Substitutional carbon on the nitrogen site (site 4 of 4) in GeSi2N4 (Cc) (site fraction 1/16) was studied in HSE06, where its calculated electronic gap between occupied and empty levels equals 2.390 eV, its cell spin magnetic moment equals 1 μ_B and its highest spin moment of any atom equals 0.377 μ_B. A neutral vacant germanium site (site 6 of 6) in Ge3C (P3m1) (cell size N_atoms = 32) was studied in PBEsol, where its average outward displacement of the defect's nearest neighbors equals -0.017 Å and its largest atomic shift in the host crystal equals 2.070 Å.